Within r2SCAN+rVV10, P4/mmm MnPt(110) on R-3m RbHoSe2(0001) is found to have a minimum interfacial distance of 3.74 angstrom and a potential step due to the interface dipole of 2.71 eV.

cuprite Cu2O(110) covered by orthorhombic CaCl2(010) was studied in r2SCAN+rVV10, where its minimum interfacial distance equals 2.16 angstrom.

cubic Ge(110) covered by tetragonal AlGaAs2(112) [zincblende (110)], lattice match 2 was studied in r2SCAN+rVV10, where its interface separation energy equals 2.11 J/m², its minimum interfacial distance equals 2.44 angstrom and its potential step due to the interface dipole equals -0.217 eV.

cubic BAs(110) covered by tetragonal Zr3GeO8(001) was studied in r2SCAN+rVV10, where its interface separation energy equals 0.858 J/m², its minimum interfacial distance equals 1.45 angstrom and its potential step due to the interface dipole equals -0.654 eV.